the Σ29 (730)[001] symmetric tilt grain boundary in fcc Al by RPBE (remark: the same calculation in r2SCAN missed its lab check) → specific grain boundary energy 0.537 J m⁻²
Cu_4 cluster on α-cristobalite SiO₂(101) functionalized with F at 4.9 per nm², most stable cluster geometry obtained, surface reaction not included by rev-vdW-DF2 (remark: the same calculation in r2SCAN+rVV10 missed its lab check) → binding energy per atom relative to isolated adatoms (positive = bound) 1.55 eV, dissociation energy for loss of one atom as an isolated adatom 2.50 eV, energy per atom relative to the bulk metal 1.91 eV, average binding energy per atom of the supported cluster, free-atom reference (positive = bound) 1.69 eV, fragmentation energy, N → 2 + 2 atoms, both fragments adsorbed 1.57 eV
tetragonal (P42/nmc) ZrO2, clamped to the polar phase's (011) plane at +2% biaxial strain, in its own lowest orientation by PBEsol (remark: the same calculation in r2SCAN+rVV10 missed its lab check; linear only in small fields; functionals disagree widely) → mean strain-clamped static permittivity, electronic plus ionic 61.3, static εzz at fixed strain, z along the film normal and the fourfold axis normal to z 46.4, lowest principal clamped static permittivity ε^S 18.8, second-largest principal static permittivity at constant strain 46.4, highest principal static relative permittivity at constant strain 118.7
4H-SiC (P63mc), Ti on Si's site next to interstitial C, 4H polytype, charge +2, Cs symmetry, local vibrational mode: the 2nd highest of 2, mainly a stretch of Si-C, in a phonon gap by PBEsol at r2SCAN's lattice (remark: its lab check passed, but had no case like this) → harmonic frequency 649 cm^-1
neutral H atom interacting with a neutral As atom in vacuum, lowest-lying state found, rV(r)/(Z_1Z_2) in atomic units by scalar-relativistic r2SCAN (remark: not checked against measurements) → screening function at r = 0.6 Å 0.0577, screening function at r = 0.7 Å 0.0394, screening function at r = 0.8 Å 0.0252, screening function at r = 0.9 Å 0.0145, screening function at r = 1 Å 0.00644, screening function at r = 1.1 Å 0.000599
H_i defect in amorphous In-Ga-Zn oxide, cation ratio In:Ga:Zn = 2:2:1, site mean by HISS (remark: a learned potential made the glass; not checked against measurements) → thermodynamic transition level (+1/-1) below EC (only the hydride considered at q = -1) -0.60 eV
InGaZnO₄ in a low-density amorphous state at 5.53 g/cm³, In atom (neighbours O at 2.02, 2.11, 2.12, 2.13 and 2.21 Å; nearest metal Ga at 3.01 Å; 2.69 Å from the defect) at interstitial H (charge 0; as H on metal; nearest metals In at 2.1 Å, In at 2.7 Å, In at 2.8 Å, Zn at 3.0 Å and In at 3.4 Å) by r2SCAN (remark: a learned potential made the glass; this form is never the stable one in HSE06) → s-projected atomic spin population (PAW sphere) -0.004 electrons, np↑ − np↓ within the atomic PAW sphere -0.005 electrons, d-projected spin population within the atomic PAW sphere -0.001 electrons
neutral Ti atom interacting with a neutral V atom in vacuum, lowest-energy electronic solution found, head-on encounter, energy as ECM by scalar-relativistic LDA (remark: not checked against measurements) → distance of closest approach at 1000 eV 0.4931 angstrom, distance of closest approach at 3000 eV 0.3307 angstrom
gaseous InBrI, name: bromoiodoindium by B2GP-PLYP-D3(BJ)//ωB97X-D3(BJ) (remark: not checked against measurements) → vertical ionization energy 8.32 eV, adiabatic ionization energy 7.56 eV, EA_ad 3.29 eV
TlMo3Te3 (P63/m), r2SCAN structure by r2SCAN + spin-orbit coupling (remark: without dispersion, so weakly bound layers or chains may lie too far apart; its Fermi surface is small, so slight doping could change this greatly) → Sharvin conductance per unit area through the (0001) plane 0.0860 ×10¹⁵ S/m², Sharvin conductance per unit area through the (10-10) plane 0.00688 ×10¹⁵ S/m², Sharvin conductance per unit area through the (11-20) plane 0.00699 ×10¹⁵ S/m², Sharvin conductance per unit area through the (10-11) plane 0.0755 ×10¹⁵ S/m²
HfZrO4 (P21), B on O's site, an ordered alloy, on the 2a site with 2 Zr + 1 Hf + 1 O neighbours at a mean 2.21 Å by r2SCAN with HSE06 band edges (remark: a charge may not be stable; the host's gap may be too narrow) → (0/1-) thermodynamic transition level above the valence band edge 4.01 eV, (0/1-) thermodynamic transition level below the conduction band edge 1.69 eV
cubic germanium (Fd-3m), Ge on an interstitial site at the Shockley partial with a 90° angle between Burgers vector and dislocation line, Burgers vector 1/6⟨112⟩, line along ⟨110⟩, glide plane (111), core structure: glide set, with the double-period reconstruction, one defect per 16.1 Å of line by dielectric-dependent r2SCAN hybrid on r2SCAN geometries (remark: the same calculation in r2SCAN missed its lab check in Si; an electronic state is unsure) → defect–dislocation interaction energy at defect charge q = 0, with attraction counted as positive 2.23 eV
cleavage of the HfCl₂Br–Cl bond in gas-phase HfCl₃Br by PBE0-D3(BJ)//ωB97X-D3(BJ) (remark: not checked against measurements) → 0 K bond dissociation energy 5.18 eV
In₂O₃ in the amorphous state, O atom (bonded to 4 In; 3.35 Å from the defect) at interstitial H (charge -1; as a hydroxyl; nearest metals In at 2.9 Å, In at 2.9 Å, In at 2.9 Å, In at 3.0 Å and In at 3.0 Å) by HSE06 on r2SCAN geometries (remark: such values missed their lab check; a learned potential made the glass; it may ionize in a larger cell; metals trap two of the electrons, and in HSE06 such forms are almost never as stable as charge +1; includes a lasting rearrangement of the glass; the sign means little, as η is near 1) → nuclear quadrupole coupling constant C_Q of ¹⁷O -2.59 MHz
β-MoSi2 (P6222), interstitial Ti by HSE06 (remark: an unsure finite-size correction; a lower state may be missing; less sure for a partly filled d or f shell; a charge may not be stable; this method missed its lab check) → (2+/0) thermodynamic transition level above the valence band edge 0.11 eV, (2+/0) thermodynamic transition level below the conduction band edge 0.42 eV
cubic ruthenium monoaluminide (Pm-3m), substitutional Sc on the Ru site at the [001](110) unstable stacking fault by r2SCAN (remark: this method probably overstates the magnetism) → local magnetic moment on Sc in the site adjacent to the fault plane 0.01 μB, magnetic moment of Sc far from the fault 0.01 μB
gas-phase reaction WOCl4(CO) → WOCl4 + CO by ωB97M-V//PBE0-D3(BJ) (remark: this method missed its lab check) → BDE at 298 K 24.2 kJ/mol, ΔrG (298 K, 1 bar) -17 kJ/mol, ΔrG (500 K, 1 bar) -47 kJ/mol, ΔrG (700 K, 1 bar) -76 kJ/mol
reaction P(SH)₃(g) + e⁻ → P(SH)₂⁻(g) + SH(g) by ωB97M-V//ωB97X-D3(BJ) (remark: not checked against measurements) → thermodynamic threshold energy at 0 K 0.91 eV
MgSiO₃ in the amorphous state, reaction Mg-O + HF → Mg-F + H-O of one molecule with one Mg-O bond, one Mg–O bond (2.03 Å, chosen for a low saddle-point energy), Mg under attack 5-fold coordinated by O, leaving O shared by 1 Si and 2 Mg at 132° and 134° to the bond by r2SCAN+rVV10 (remark: this method missed its lab check on reaction energies; a learned potential made the glass; other bonds change too; the search is unsure in glasses with a metal; the molecule falls apart with no barrier; the attacked bond doesn't fully break) → ΔG_rxn (25 °C, each gas at 1 bar) -0.88 eV, ΔG_rxn (400 °C, each gas at 1 bar) -0.29 eV, ΔG_rxn (900 °C, each gas at 1 bar) 0.49 eV
neutral Mn atom interacting with a neutral Ge atom in vacuum, lowest-energy state found, separate α and β spatial orbitals by scalar-relativistic r2SCAN → net unpaired electron count at an internuclear distance of 0.6 Å 1, net unpaired electron count at an internuclear distance of 0.7 Å 1, net unpaired electron count at an internuclear distance of 0.8 Å 1, net unpaired electron count at an internuclear distance of 0.9 Å 1, net unpaired electron count at an internuclear distance of 1 Å 1, net unpaired electron count at an internuclear distance of 1.1 Å 1
a-InZnO (In:Zn = 1:3), O atom (neighbours In at 2.05 Å (which has 6 O), In at 2.08 Å (4 O), In at 2.16 Å (6 O); 2.49 Å from the defect) at an O vacancy holding two H (charge +1; as two H on metals; the missing O was bonded to 1 In and 3 Zn; nearest metals In at 1.9 Å, Zn at 2.1 Å, Zn at 2.2 Å, Zn at 2.4 Å and In at 3.3 Å) by HSE06 on r2SCAN geometries (remark: a learned potential made the glass; the structure isn't a minimum in HSE06; this form is never the stable one in HSE06) → s-projected atomic spin population (PAW sphere) 0.002 electrons, np↑ − np↓ within the atomic PAW sphere 0.051 electrons
missing O atom near the interface of Al₂O₃ with 4H-SiC(0001), 3.4 Å into the amorphous Al2O3 from interface 1, the Si face, (0001), of 4H-SiC against Al2O3, at a site bonded to 3 Al, Fermi level at the VBM of 4H-SiC, against O2 molecules by HSE06 (remark: one site in one model; includes a wider rearrangement of the stack; not converged with the cell's size; not checked against measurements) → E^f (q = +1) 5.66 eV
aqueous cleavage of the Si-H bond of Si(OSiH3)3-H (a cluster model of silicon's native oxide) by water (helped by H3PO4), extra explicit waters: 3, etchant: 1 M, mechanism: associative by ωB97M-V/C-PCM//B3LYP-D4 (remark: this method missed its lab check; in ωB97M-V/SMD it lies below a neighboring minimum, so is no barrier from that side) → first transition-state free energy referenced to the reactants at infinite separation (silicon–oxygen bond formation, 25 °C) 70.7 kJ/mol
H_i defect in amorphous In-Ga-Zn oxide, cation ratio In:Ga:Zn = 2:1:3, sample #6, 162 atoms by r2SCAN (remark: a learned potential made the glass; the activation energy is too high, to judge by measurements) → migration energy for long-range transport measured from the global-minimum site, charge state +1 1.42 eV